Computed values

Ga2O3 with an amorphous structure, Ga atom (bonded to 6 O at 1.95 to 2.09 Å), non-defective cell, melt-quench realization 8 / r2SCAN with semicore states (remark: such values missed their lab check; a learned potential made the glass) / nuclear quadrupole coupling constant C_Q of ⁷¹Ga -8.4 MHz